First-principles data

Formula & Space group & Case & Functional & Remark & Result \\
\hline
Co$_2$TiGe & P4$_2$/mmc & - & SOGGA & - & average DOS within approximately ±0.4 eV of the Fermi level 0.928 states/eV per atom; spin polarization ratio near the Fermi energy -2.44 %; maximum site-projected spin moment 0.783 μB \\
ZnCd$_2$MgTe$_4$ & R3m & -1.5% isotropic strain within the (0001) plane & hybrid DFT (HSE06) & - & calculated E$_g$^dir 1.752 eV \\
ZrTe$_3$ (zirconium tritelluride) & P2$_1$/m & - & hybrid DFT (HSE06) & doubtful: it includes the strain energy of another functional's geometry & formation energy per atom -0.84 eV/atom \\
Al$_4$CuZnO$_8$ & F-43m & at a pressure of 4 GPa & mBEEF & - & net magnetization 0.07 Bohr magnetons per atom \\